When W replacing Al (W_Al) in magnesium aluminate spinel [Fd-3m, no. 227] is calculated with hybrid DFT (HSE06), the shortest W–O bond length, q = +3 is 1.90 Å, the W displacement from the ideal lattice site, charge state +3 is 0.00 Å, the shortest W–O bond length, q = +2 is 1.91 Å, the W displacement from the ideal lattice site, charge state +2 is 0.00 Å, the shortest W–O bond length, q = +1 is 2.00 Å and the W displacement from the ideal lattice site, charge state +1 is 0.00 Å.

When W replacing Ge (W_Ge) in rutile germania [P4_2/mnm, no. 136] is calculated with hybrid DFT (HSE06), the shortest W–O bond length, q = +2 is 1.89 Å, the W displacement from the ideal lattice site, charge state +2 is 0.00 Å, the shortest W–O bond length, q = +1 is 1.93 Å and the W displacement from the ideal lattice site, charge state +1 is 0.00 Å.

When W replacing Hf (W_Hf) in zircon-type hafnium silicate is calculated with DFT (r2SCAN), the shortest W–O bond length, q = +2 is 1.98 Å, the W displacement from the ideal lattice site, charge state +2 is 0.01 Å, the shortest W–O bond length, q = 0 is 2.05 Å, the W displacement from the ideal lattice site, charge state 0 is 0.18 Å, the shortest W–O bond length, q = -1 is 2.11 Å and the W displacement from the ideal lattice site, charge state -1 is 0.32 Å.